a-Al2O3 (7.2 F/nm²), C atom (bonded to O and Co; C-O 1.15 Å, C-Co 1.73 Å) of intact adsorbed CoCp(CO)2, adsorption density 0.90 nm⁻² by r2SCAN on r2SCAN+rVV10 geometries (remark: one small patch, and a learned potential made the glass; the surface is metastable, as it has a lower form; a bond of the surface opens) -> Bader charge of C (ground state) 0.98 e, Bader charge of C (with the core hole, counting its charge) 0.40 e, adsorbate's gain of Bader electrons with the core hole (which overstates the charge transfer) 0.06
monoclinic HfO2 (P21/c), Si on Hf's site next to a vacancy of O, in its lowest form at each charge by DD-r2SCAN (remark: the supercell may bias an open shell's anisotropy; not checked against measurements) -> slope of the formation energy with tensile biaxial strain in the (001) plane (charge -1, Fermi level at the valence band top) -36 meV/%, slope of the formation energy with tensile strain under uniaxial stress along [100] (charge -1, Fermi level at the valence band top) -101 meV/%
amorphous InGaZnO4, O atom (bonded to 1 Ga and 2 Zn; 3.39 Å from the defect) at interstitial H (charge +1; as a hydroxyl; nearest metals Ga at 2.4 Å, Ga at 2.5 Å, Zn at 2.7 Å, Ga at 3.0 Å and Ga at 3.1 Å) by r2SCAN (remark: not checked against measurements; a learned potential made the glass; without the cell's charged background, about 0.2 eV higher per unit of positive charge; with the core hole its sign may differ) -> initial-state O 1s binding-energy shift (relative to its element's mean in the defect-free film) 0.38 eV, initial-state O 1s binding-energy shift (relative to the same atom without the defect) 0.01 eV
oxygen vacancy in amorphous In–Ga–Zn–O (In:Ga:Zn = 2:1:3), 162-atom cell, configuration 1, Fermi energy at the conduction band edge, ½O2 reference by HSE06 (remark: a learned potential made the glass; not checked against measurements) -> formation energy at the most stable site (charge +2) 0.97 eV, formation energy at the most stable site (charge 0) 2.27 eV
InMe2(OiPr) adsorbed on bare Cu(111), coverage 0.67 per nm², intact by vdW-DF2 (remark: the same calculation in r2SCAN+rVV10 missed its lab check; counts from the monomer, though the vapour can be largely dimers; at best metastable, as a reacted form is lower in r2SCAN+rVV10) -> adsorption energy (negative if bound) -1.22 eV
amorphous In-Ga-Zn oxide (In:Ga:Zn = 1:1:2), O atom (bonded to 2 In and 1 Zn; 3.26 Å from the defect) at interstitial H (charge -1; as a hydroxyl; nearest metals In at 2.5 Å, In at 2.6 Å, Zn at 2.6 Å, Zn at 2.8 Å and In at 2.9 Å) by r2SCAN (remark: not checked against measurements; a learned potential made the glass; metals trap two of the electrons, and in HSE06 such forms are almost never as stable as charge +1; without the cell's charged background, about 0.2 eV higher per unit of positive charge; with the core hole its sign may differ) -> initial-state O 1s binding-energy shift (relative to its element's mean in the defect-free film) -0.63 eV, initial-state O 1s binding-energy shift (relative to the same atom without the defect) -0.23 eV
the reaction RuCp2* → Ru(Cp)* + (Cp)* on Ru(0001) precovered with 1.3 (Cp) per nm², 1.59 nm² cell by harmonic transition-state theory on RPBE//rev-vdW-DF2 (remark: DFT didn't follow the whole path; may be too fast, as any rise to the separated fragments isn't counted) -> log10 of the reaction probability per collision from the gas (300 °C, if the layer doesn't block it) -24.5
porous organosilica glass (SiCOH) with Me/Si = 2/3 (simulation cell: Si27C18O45H54), reaction Si-O + HCl → Si-Cl + H-O of one molecule with one Si-O bond, one 1.63 Å bond chosen for a low-energy final state, first coordination shell 3 O + 1 C around the attacked Si and 2 Si around the leaving O, whose bond angle is 151° by r2SCAN on r2SCAN+rVV10 geometries (remark: barely checked against measurements; the glass is a bond-switching model; probably about 0.2 eV too low, to judge by coupled cluster on molecules) -> transition-state energy (relative to the free gas and the empty glass) 1.13 eV, activation barrier (from the molecule's lowest state beside the bond) 1.33 eV
YNi2Ge2 (I4/mmm) by PBEsol + Boltzmann transport (remark: the same calculation in r2SCAN missed its lab check) -> electron mean free path at 295 K, as ρλ over the phonon-limited resistivity (along a) 4.19 nm, electron mean free path at 295 K, as ρλ over the phonon-limited resistivity (along c) 5.88 nm, current-weighted electron mean free path at 295 K (along a) 5.55 nm, current-weighted electron mean free path at 295 K (along c) 6.70 nm
Cu diffusion in the Σ9 symmetric tilt grain boundary of fcc Au with (221) boundary plane and [1-10] tilt axis by r2SCAN (remark: this method missed its lab check) -> activation energy including any defect formation (along [1-10]) 0.62 eV, activation energy including any defect formation (along [11-4]) 1.04 eV
atomic O adsorbed on fluorinated anatase TiO2(101), with 5.2 terminal F and 5.2 bridging F per nm², coverage 0.86 per nm² by rev-vdW-DF2//r2SCAN+rVV10 (remark: not checked against measurements) -> adsorption energy (negative if bound) -1.98 eV, adsorption energy (against half a free O2 molecule) 1.10 eV
(101) face of alpha-cristobalite SiO2 carrying 4.9 hydroxyls per square nanometre as single silanols, O atom (bonded to C and Al; accepting an H bond from O; one of 2 alike) of intact adsorbed Al(OiPr)3, adsorption density 0.61 nm⁻² by HSE06 ΔSCF on r2SCAN+rVV10 geometries (remark: its lab check passed, but had no case like this) -> core-level O 1s binding energy (from the vacuum level of the adsorbate-free surface, calibrated to one measured line) 536.49 eV, core-level O 1s binding-energy shift (relative to the substrate's own line) -1.47 eV
4H-SiC (P63mc), interstitial Mn, 4H polytype, charge +1, no free-carrier scattering, 1e20 defects/cm³, averaged over directions by r2SCAN + T-matrix and Boltzmann transport (remark: this method missed its lab check on dopants that give free carriers; the defect's scattering is probably a little low) -> lattice thermal conductivity at 200 K 374 W/(m K), lattice thermal conductivity at 400 K 157 W/(m K), lattice thermal conductivity at 600 K 105 W/(m K)
the gas-phase oxidative addition Ni(CO)3 + SiH2Cl2 → Ni(SiH2Cl)Cl(CO)3 by PW6B95-D3(BJ)//ωB97X-D3(BJ) (remark: the same calculation in ωB97M-V missed its lab check on activation energies) -> activation enthalpy at 298 K (from separated reactants, singlet path) 104.7 kJ/mol
LiCu2Ge (Fm-3m), single-crystalline, (110) top surface, I ∥ [1-10], specularity parameter p = 0 at all surfaces by r2SCAN + a Boltzmann size-effect model (remark: not checked against measurements; its bulk resistivity comes from a calculation that missed its lab check) -> thin-film resistivity at 295 K (5 nm thick) 13.0 μΩ cm, thin-film resistivity at 295 K (10 nm thick) 10.2 μΩ cm, thin-film resistivity at 295 K (20 nm thick) 8.58 μΩ cm
the aqueous half-reaction [FeCl3(H2O)3] + e⁻ ⇌ [FeCl3(H2O)2]⁻ + H2O by PBE0-D3(BJ)/SMD//B3LYP-D4 with no outer waters and a literature proton hydration energy (remark: the same calculation in ωB97M-V/SMD missed its lab check; the method's mean absolute error on like measurements is 0.38 V) -> standard reduction potential vs SHE 0.70 V
P42/nmc tetragonal Hf0.5Zr0.5O2 containing 3.12% lutetium and 3.12% tantalum on the metal sites, σ = 0, single SQS configuration, Hf15Zr15LuTaO64 by r2SCAN+rVV10 -> density 8.451 g/cm³, effective polar phonon frequency 148 cm-1
the reaction cyclo[CH(SiH)CHCHCHCH]* → (Cp)* + SiH* on Si-terminated NbSi2(10-12) by rev-vdW-DF2 -> Si-C distance in the transition state (breaking bond) 2.57 Å, magnitude of the transition state's imaginary frequency (rigid slab) 92 cm-1, net Bader charge on the adsorbate in the transition state -0.59 e, zero-point correction to the forward barrier 0.00 eV
gas-phase TiF4(PH3) fragmenting into TiF3(PH3) and atomic fluorine by r2SCAN-D4//ωB97X-D3(BJ) (remark: not checked against measurements) -> bond dissociation energy at 0 K 5.83 eV
the aqueous conversion of [TiO(HPO4)(H2O)4] (distorted octahedral, singlet, ligand bound by 1 phosphoryl O, protonated at phosphoryl O) to [Ti(HPO4)(OH)2(H2O)2] (octahedral, singlet, ligand bound by 2 phosphoryl O, protonated at phosphoryl O), balanced by liquid water; ligand, in any protonation state: phosphate by LC-ωPBE-D3(BJ)/SMD//B3LYP-D4 with no outer waters (remark: not checked against measurements) -> standard Gibbs energy change at 25 °C -5.8 kJ/mol
lutetium-doped Al0.67Sc0.33N, hexagonal BN-like polymorph with planarity enforced, 16.7% cation-site doping, σ = 0, single SQS configuration, Al24Sc16Lu8N48 by HSE06 on r2SCAN+rVV10 geometries (remark: not checked against measurements) -> energy relative to the wurtzite phase 67.0 meV per formula unit
adatom of H on free-standing monolayer WSe2 (2H) under 2% biaxial tension by rev-vdW-DF2 (remark: the same atoms are lower as another defect; such values missed their lab check) -> transition level above valence band (+1/0) 0.81 eV, transition level below conduction band (+1/0) 0.56 eV, transition level relative to the vacuum level (+1/0) -4.60 eV, transition level above valence band (0/-1) 1.34 eV, transition level below conduction band (0/-1) 0.02 eV, transition level relative to the vacuum level (0/-1) -4.06 eV
free-standing 2H-MoSe2 monolayer with an Mo interstitial inside the layer by rev-vdW-DF2 (remark: the same atoms are lower as another defect; not checked against measurements) -> binding energy of the free neutral atom to the sheet (positive if bound) 2.17 eV
transition state of the gas-phase oxidative addition CoCp(CO) + HI → CoHCpI(CO), via the spin-triplet route by ωB97X-D3(BJ) -> I-H distance (breaking bond) 2.12 Å, I-H Mayer bond order (breaking bond) 0.23, Co-I distance (forming bond) 2.54 Å, Co-I Mayer bond order (forming bond) 0.88, Co-H distance (forming bond) 1.50 Å, Co-H Mayer bond order (forming bond) 0.62
gaseous SnCl3(dmae)⁻, doublet, anion of: trichloro(2-dimethylaminoethoxo)tin by ωB97X-D3(BJ) -> highest Hirshfeld spin population on one Cl atom 0.17, Hirshfeld spin population on the 2-dimethylaminoethoxo ligand 0.10
nonpolar orthorhombic Pbcn Hf0.5Zr0.5O2 co-doped with 3.12% Ga on the cation sublattice and 1.56% F on the anion sublattice, σ = 0, single SQS configuration, Zr16Hf15GaO63F by HSE06 on r2SCAN+rVV10 geometries (remark: not checked against measurements) -> highest filled level relative to the polar Pca21 phase's (aligned at the anions) -0.37 eV, lowest empty level relative to the polar Pca21 phase's (aligned at the anions) 0.06 eV
an O vacancy with added F near the interface of SiO2 on the polar faces of 4H-SiC, 0.9 Å into the amorphous SiO2 from interface 1, the Si face, (0001), of 4H-SiC against SiO2 by HISS (remark: one site in one model; not checked against measurements) -> passivation reaction energy (negative if exothermic) exchanging atoms with F2 molecules (Fermi level at mid-gap of 4H-SiC) -4.80 eV, passivation reaction energy (negative if exothermic) from HF, releasing 1/2 H2 (Fermi level at mid-gap of 4H-SiC) -1.76 eV
amorphous indium gallium oxide with an atomic In:Ga ratio of 3:1, O atom (bonded to 3 In and 1 Ga; 3.70 Å from the defect) at an O vacancy (charge 0; the missing O was bonded to 4 In; nearest metals In at 1.8 Å, In at 2.2 Å, In at 2.3 Å, In at 2.4 Å and Ga at 3.6 Å) by r2SCAN (remark: such values missed their lab check; a learned potential made the glass) -> quadrupole coupling C_Q of ¹⁷O 2.66 MHz, field-gradient asymmetry η 0.49
the reaction CH3CH2CH3* → CH3CH2CH2* + H* on Ni/Si-terminated NiSi(111) by harmonic transition-state theory on RPBE//rev-vdW-DF2 (remark: the reactant is unbound in this method, so this means little) -> log10 of the forward rate constant in s⁻¹ (200 °C) -0.5, log10 of the forward rate constant in s⁻¹ (300 °C) 1.6, log10 of the forward rate constant in s⁻¹ (400 °C) 3.2
gas-phase reaction SnH3Et → SnH4 + C2H4 by transition-state theory on CCSD(T)//PBE0-D3(BJ) (remark: not checked against measurements) -> log10 of the high-pressure rate constant in s⁻¹ (200 °C) -26.4, log10 of the high-pressure rate constant in s⁻¹ (300 °C) -19.5, log10 of the high-pressure rate constant in s⁻¹ (400 °C) -14.6
Si-O hydrolysis of Si(OH)3-OGa(OH)2(H2O) (Ga silicate cluster) aided by H3PO4(aq), associative pathway, 3 additional explicit waters, etchant concentration 1 mol/L by LC-ωPBE-D3(BJ)/SMD//B3LYP-D4 (remark: this method missed its lab check; in ωB97M-V/SMD it lies below a neighboring minimum, so is no barrier from that side; includes the metal's uptake of water; the metal may hold too few waters; forms with a further bridge, which can be much lower, were left out) -> Gibbs energy of the first transition state relative to the separated reactants (Si-O forms, 25 °C) 43.4 kJ/mol
V- and N-doped o-Hf0.5Zr0.5O2 (Pca2₁), V on 12.5% of cation sites and N on 6.25% of anion sites, zero external stress, one Hf14Zr14V4O60N4 SQS supercell, one domain, index 1 for the long axis and 3 for the polar axis, pointing along P relative to fluorite by HSE06 (remark: not checked against measurements; the polar phase is strongly distorted; uncertain, as one strain is very soft) -> piezoelectric constant d33 -5.6 pm/V, piezoelectric constant d31 -16.6 pm/V, piezoelectric constant d32 2.8 pm/V, piezoelectric constant d15 -20.4 pm/V, piezoelectric constant d24 5.5 pm/V